Calculated properties

crystal; space group; case; method; result
CuVP2O8; P2_1/m, No. 11; at 300 K; r²SCAN; "cubic anharmonic force as a percentage of the harmonic force at classical thermal displacements 13; 100 × τ_4ph⁻¹/τ_total⁻¹ for heat-carrying modes 8; coherences' conductivity κ_C as a percentage of total lattice thermal conductivity 6"
double perovskite RuEuSr2O6; -; at 300 K; r²SCAN; "cubic anharmonic force as a percentage of the harmonic force at classical thermal displacements 16; 100 × τ_4ph⁻¹/τ_total⁻¹ for heat-carrying modes 7; coherences' conductivity κ_C as a percentage of total lattice thermal conductivity 13"
calcium manganese oxide Ca6MnO8; Fm-3m, No. 225; at 600 K; r2SCAN+U; "cubic anharmonic force as a percentage of the harmonic force at classical thermal displacements 21; 100 × τ_4ph⁻¹/τ_total⁻¹ for heat-carrying modes 7; coherences' conductivity κ_C as a percentage of total lattice thermal conductivity 13"
strontium calcium selenide SrCaSe2; R-3m, No. 166; at 300 K; r2SCAN+rVV10; "cubic anharmonic force as a percentage of the harmonic force at classical thermal displacements 18; 100 × τ_4ph⁻¹/τ_total⁻¹ for heat-carrying modes 13; coherences' conductivity κ_C as a percentage of total lattice thermal conductivity 1"
ZnInGeAs3; Cm; at 600 K; r2SCAN+rVV10; "cubic anharmonic force as a percentage of the harmonic force at classical thermal displacements 25; 100 × τ_4ph⁻¹/τ_total⁻¹ for heat-carrying modes 19; coherences' conductivity κ_C as a percentage of total lattice thermal conductivity 2"
Mg3BN3; P4/mmm, No. 123; at 300 K; r²SCAN; "cubic anharmonic force as a percentage of the harmonic force at classical thermal displacements 16; 100 × τ_4ph⁻¹/τ_total⁻¹ for heat-carrying modes 16; coherences' conductivity κ_C as a percentage of total lattice thermal conductivity 3"
HoPS; Pnma, No. 62; at 600 K; r²SCAN; "cubic anharmonic force as a percentage of the harmonic force at classical thermal displacements 23; 100 × τ_4ph⁻¹/τ_total⁻¹ for heat-carrying modes 10; coherences' conductivity κ_C as a percentage of total lattice thermal conductivity 7"
rock-salt HfC; -; at 300 K; r²SCAN; "cubic anharmonic force as a percentage of the harmonic force at classical thermal displacements 9; 100 × τ_4ph⁻¹/τ_total⁻¹ for heat-carrying modes 8; coherences' conductivity κ_C as a percentage of total lattice thermal conductivity 0.00"
TaMgLaSrO6; Pc, No. 7; at 600 K; r²SCAN; "cubic anharmonic force as a percentage of the harmonic force at classical thermal displacements 20; 100 × τ_4ph⁻¹/τ_total⁻¹ for heat-carrying modes 11; coherences' conductivity κ_C as a percentage of total lattice thermal conductivity 34"
gold iridium sulfide AuIrS2; R-3m, No. 166; at 600 K; r²SCAN; "cubic anharmonic force as a percentage of the harmonic force at classical thermal displacements 18; 100 × τ_4ph⁻¹/τ_total⁻¹ for heat-carrying modes 22; coherences' conductivity κ_C as a percentage of total lattice thermal conductivity 0.00"
orthorhombic AlFeO3; -; at 600 K; r2SCAN+U; "cubic anharmonic force as a percentage of the harmonic force at classical thermal displacements 19; 100 × τ_4ph⁻¹/τ_total⁻¹ for heat-carrying modes 9; coherences' conductivity κ_C as a percentage of total lattice thermal conductivity 29"
Ca5TeSe4; I4/m; at 600 K; r2SCAN+rVV10; "cubic anharmonic force as a percentage of the harmonic force at classical thermal displacements 26; 100 × τ_4ph⁻¹/τ_total⁻¹ for heat-carrying modes 15; coherences' conductivity κ_C as a percentage of total lattice thermal conductivity 7"
rubidium lead thorium selenide Rb2PbThSe4; P2/m, No. 10; at 300 K; r2SCAN+rVV10; "cubic anharmonic force as a percentage of the harmonic force at classical thermal displacements 22; 100 × τ_4ph⁻¹/τ_total⁻¹ for heat-carrying modes 10; coherences' conductivity κ_C as a percentage of total lattice thermal conductivity 9"
strontium iron nitride Sr3FeN3; P6_3/m, No. 176; at 600 K; r²SCAN; "cubic anharmonic force as a percentage of the harmonic force at classical thermal displacements 28; 100 × τ_4ph⁻¹/τ_total⁻¹ for heat-carrying modes 12; coherences' conductivity κ_C as a percentage of total lattice thermal conductivity 10"
calcium tin oxide CaSnO3; R-3, No. 148; at 300 K; r²SCAN; "cubic anharmonic force as a percentage of the harmonic force at classical thermal displacements 15; 100 × τ_4ph⁻¹/τ_total⁻¹ for heat-carrying modes 3; coherences' conductivity κ_C as a percentage of total lattice thermal conductivity 2"
SrAl2Sb2; R-3m; at 600 K; r2SCAN+rVV10; "cubic anharmonic force as a percentage of the harmonic force at classical thermal displacements 28; 100 × τ_4ph⁻¹/τ_total⁻¹ for heat-carrying modes 22; coherences' conductivity κ_C as a percentage of total lattice thermal conductivity 3"
trigonal V6C5; -; at 300 K; r²SCAN; "cubic anharmonic force as a percentage of the harmonic force at classical thermal displacements 11; 100 × τ_4ph⁻¹/τ_total⁻¹ for heat-carrying modes 2; coherences' conductivity κ_C as a percentage of total lattice thermal conductivity 2"
gallium aluminum nitride GaAl7N8; Cm, No. 8; at 300 K; r²SCAN; "cubic anharmonic force as a percentage of the harmonic force at classical thermal displacements 12; 100 × τ_4ph⁻¹/τ_total⁻¹ for heat-carrying modes 2"
ScI3; R-3; at 600 K; r2SCAN+rVV10; "cubic anharmonic force as a percentage of the harmonic force at classical thermal displacements 28; 100 × τ_4ph⁻¹/τ_total⁻¹ for heat-carrying modes 21; coherences' conductivity κ_C as a percentage of total lattice thermal conductivity 18"
CuMg2P2O8; P-1, No. 2; at 300 K; r²SCAN; "cubic anharmonic force as a percentage of the harmonic force at classical thermal displacements 14; 100 × τ_4ph⁻¹/τ_total⁻¹ for heat-carrying modes 5; coherences' conductivity κ_C as a percentage of total lattice thermal conductivity 2"
indium aluminum phosphide InAl3P4; P-43m, No. 215; at 300 K; r²SCAN; "cubic anharmonic force as a percentage of the harmonic force at classical thermal displacements 16; 100 × τ_4ph⁻¹/τ_total⁻¹ for heat-carrying modes 6; coherences' conductivity κ_C as a percentage of total lattice thermal conductivity 1"
10H-ZnS; -; at 300 K; r²SCAN; "cubic anharmonic force as a percentage of the harmonic force at classical thermal displacements 21; 100 × τ_4ph⁻¹/τ_total⁻¹ for heat-carrying modes 17; coherences' conductivity κ_C as a percentage of total lattice thermal conductivity 2"
cesium palladium chloride Cs2PdCl4; P4/mmm, No. 123; at 300 K; r2SCAN+rVV10; "cubic anharmonic force as a percentage of the harmonic force at classical thermal displacements 24; 100 × τ_4ph⁻¹/τ_total⁻¹ for heat-carrying modes 14; coherences' conductivity κ_C as a percentage of total lattice thermal conductivity 11"
SrRu2O6; P-31m; at 300 K; r²SCAN; "cubic anharmonic force as a percentage of the harmonic force at classical thermal displacements 16; 100 × τ_4ph⁻¹/τ_total⁻¹ for heat-carrying modes 6; coherences' conductivity κ_C as a percentage of total lattice thermal conductivity 3"
Ba3Se4I2; C2/c; at 300 K; r2SCAN+rVV10; "cubic anharmonic force as a percentage of the harmonic force at classical thermal displacements 24; 100 × τ_4ph⁻¹/τ_total⁻¹ for heat-carrying modes 16; coherences' conductivity κ_C as a percentage of total lattice thermal conductivity 25"
CsNdZnTe3; Cmcm; at 300 K; r2SCAN+rVV10; "cubic anharmonic force as a percentage of the harmonic force at classical thermal displacements 22; 100 × τ_4ph⁻¹/τ_total⁻¹ for heat-carrying modes 11; coherences' conductivity κ_C as a percentage of total lattice thermal conductivity 10"
CaAl2SiN4; Pmn21; at 300 K; r²SCAN; "cubic anharmonic force as a percentage of the harmonic force at classical thermal displacements 13; 100 × τ_4ph⁻¹/τ_total⁻¹ for heat-carrying modes 2; coherences' conductivity κ_C as a percentage of total lattice thermal conductivity 1"
HgZn2Se3; Cc; at 300 K; r2SCAN+rVV10; "cubic anharmonic force as a percentage of the harmonic force at classical thermal displacements 23; 100 × τ_4ph⁻¹/τ_total⁻¹ for heat-carrying modes 24; coherences' conductivity κ_C as a percentage of total lattice thermal conductivity 10"
ZnSiO3 ilmenite; -; at 600 K; r²SCAN; "cubic anharmonic force as a percentage of the harmonic force at classical thermal displacements 15; 100 × τ_4ph⁻¹/τ_total⁻¹ for heat-carrying modes 14; coherences' conductivity κ_C as a percentage of total lattice thermal conductivity 14"
LaGaTeO6; P-31c; at 600 K; r²SCAN; "cubic anharmonic force as a percentage of the harmonic force at classical thermal displacements 18; 100 × τ_4ph⁻¹/τ_total⁻¹ for heat-carrying modes 8; coherences' conductivity κ_C as a percentage of total lattice thermal conductivity 13"
Pd2GeO6; C2/m, No. 12; at 600 K; r2SCAN+rVV10; "cubic anharmonic force as a percentage of the harmonic force at classical thermal displacements 17; 100 × τ_4ph⁻¹/τ_total⁻¹ for heat-carrying modes 7; coherences' conductivity κ_C as a percentage of total lattice thermal conductivity 2"
FeMgGe2O6; C2/c, No. 15; at 600 K; r2SCAN+U; "cubic anharmonic force as a percentage of the harmonic force at classical thermal displacements 22; 100 × τ_4ph⁻¹/τ_total⁻¹ for heat-carrying modes 7; coherences' conductivity κ_C as a percentage of total lattice thermal conductivity 13"